Calculations on a neutral V_In center in InIr2Mg (space group Fm-3m) (32-atom cell) with DFT-LDA yield a N(E) within ~0.4 eV of EF of 0.653 states/eV per atom.
With HLE17, we obtain for Pd7Pt2 (space group P-31m) a N(E) within ~0.4 eV of EF of 1.765 states/eV per atom.
With r²SCAN+SOC, we obtain for Sr6RhGa2 (space group P31m) a N(E) within ~0.4 eV of EF of 0.684 states/eV per atom.
With WC, we obtain for hexagonal close-packed aluminum a N(E) within ~0.4 eV of EF of 0.406 states/eV per atom.
Calculations on AlCr4Te8 (space group F-43m) with SCAN+rVV10 yield a N(E) within ~0.4 eV of EF of 0.265 states/eV per atom, a spin polarization near EF of 50.95 % and a largest single-site spin moment (m_max) of 3.299 μB.
Calculations on a neutral Te vacancy (site 3 of 3) in Ag2AlTe3 (space group Cc) (36-atom cell) with GGA-PBEsol yield a N(E) within ~0.4 eV of EF of 0.423 states/eV per atom.
Calculations on a neutral Se vacancy (next to 3 Mo) in NbMo3S4Se4 (space group P-6m2) (36-atom cell) with GFN1-xTB (tight binding) (remark: doubtful: it relaxed to a cell whose proportions differ from the given one's by over 8%) yield a N(E) within ~0.4 eV of EF of 0.380 states/eV per atom.
Calculations on RuV2 (space group P-3m1) with r2SCAN meta-GGA (remark: doubtful: the average over energy may be far from the value at the Fermi level itself, and can even change the other way) yield a N(E) within ~0.4 eV of EF of 0.647 states/eV per atom.
Calculations on Hf15B3C2N10 (space group C2/m) (close pair) with r²SCAN+SOC yield a N(E) within ~0.4 eV of EF of 0.210 states/eV per atom.
With r²SCAN+SOC, we obtain for Au5PdCa6 (space group Cmmm) a N(E) within ~0.4 eV of EF of 0.521 states/eV per atom.
Calculations on a neutral H_i center in Al3LaGe2 (space group P6_3/mmc) (48-atom cell) with HISS yield a N(E) within ~0.4 eV of EF of 0.307 states/eV per atom.
Calculations on a Pt_Pd center (site 6 of 7) in Pd13B2 (space group P-1) (1 in 26) with r2SCAN meta-GGA yield a N(E) within ~0.4 eV of EF of 0.950 states/eV per atom.
With HSE06 hybrid DFT, we obtain for vanadium incorporated on the tantalum sublattice in Al4RuTaTi2 (space group Pmm2) (1 in 4) a N(E) within ~0.4 eV of EF of 0.476 states/eV per atom.
With DFT-LDA, we obtain for Yb2Ni4As3P (space group Amm2) a N(E) within ~0.4 eV of EF of 0.554 states/eV per atom.
With r²SCAN+SOC, we obtain for Hf6PtIn2 (space group P-62m) a N(E) within ~0.4 eV of EF of 0.837 states/eV per atom.
With GGA-PBEsol, we obtain for a Fe_Rh center (site 4 of 5) in Rh5Ru7 (space group P3m1) (6.67% Fe) a N(E) within ~0.4 eV of EF of 1.003 states/eV per atom, a spin polarization near EF of 2.22 %, a total magnetic moment per cell of 1.615 μB and a largest single-site spin moment (m_max) of 2.335 μB.
With HSE06 hybrid DFT, we obtain for a Ba_La center in AgRh4La2Sb3 (space group P-4m2) (1 in 8) a N(E) within ~0.4 eV of EF of 0.433 states/eV per atom.
Calculations on Cd substituting for Sn (10-fold site) in In3Au3PdSn2 (space group P3m1) (1 in 8) with r2SCAN meta-GGA yield a N(E) within ~0.4 eV of EF of 0.319 states/eV per atom.
With r2SCAN meta-GGA, we obtain for a neutral Vac_V center (site 2 of 3) in Rh5V3 (space group Amm2) (32-atom cell) (remark: doubtful: the cells may be in different spin or electronic states, so their differences needn't come from the stated change) a N(E) within ~0.4 eV of EF of 0.818 states/eV per atom and a total magnetic moment per cell of 10.38 μB.
Calculations on ordered Hf0.5Ti0.5Se1.5Te0.5 (space group P2_1/m) with TASK (remark: doubtful: the average over energy may be far from the value at the Fermi level itself, and can even change the other way) yield a N(E) within ~0.4 eV of EF of 0.276 states/eV per atom.
Calculations on Ga2Pd3Ba (space group P6/mmm) with r2SCAN meta-GGA yield a N(E) within ~0.4 eV of EF of 0.307 states/eV per atom.
Calculations on a neutral Ni vacancy in BaIrNiAs2 (space group I-4m2) (25-atom cell) with r2SCAN meta-GGA yield a N(E) within ~0.4 eV of EF of 0.757 states/eV per atom.
Calculations on a Cl_S center in CuAg2SbS4 (space group I-42m) (1 in 16) with DFT-LDA yield a N(E) within ~0.4 eV of EF of 0.335 states/eV per atom.
With r2SCAN meta-GGA, we obtain for Al3Cu2Rh (space group P-3m1) a N(E) within ~0.4 eV of EF of 0.240 states/eV per atom.
Calculations on Sr3Pd8Au (space group C2/m) with HSE06 hybrid DFT yield a N(E) within ~0.4 eV of EF of 0.385 states/eV per atom.
With r2SCAN meta-GGA, we obtain for Co11Fe (space group C2) a N(E) within ~0.4 eV of EF of 0.869 states/eV per atom, a spin polarization near EF of -69.50 % and a largest single-site spin moment (m_max) of 2.832 μB.
With r²SCAN+SOC, we obtain for a neutral C_i center in Zr5N5O2 (space group C2/m) (36-atom cell) a N(E) within ~0.4 eV of EF of 0.087 states/eV per atom.
With DFT-LDA, we obtain for Fe2Mn5 (space group C2/c) a N(E) within ~0.4 eV of EF of 1.227 states/eV per atom.
Calculations on Au3FeCr2Hf3Si6 (space group F222) with SOGGA yield a N(E) within ~0.4 eV of EF of 0.666 states/eV per atom, a spin polarization near EF of -19.53 % and a largest single-site spin moment (m_max) of 1.972 μB.
With vdW-DF2, we obtain for IrMnCaGe2 (space group I-4m2) a N(E) within ~0.4 eV of EF of 0.504 states/eV per atom, a spin polarization near EF of -31.18 % and a largest single-site spin moment (m_max) of 2.469 μB.
With r2SCAN meta-GGA, we obtain for MnScLi2Se4 (space group P2/m) a N(E) within ~0.4 eV of EF of 0.211 states/eV per atom, a spin polarization near EF of 95.20 % and a largest single-site spin moment (m_max) of 3.955 μB.
With HISS, we obtain for a neutral V_Mg center (4-fold site) in BiPdMg4 (space group C2/c) (24-atom cell) a N(E) within ~0.4 eV of EF of 0.279 states/eV per atom.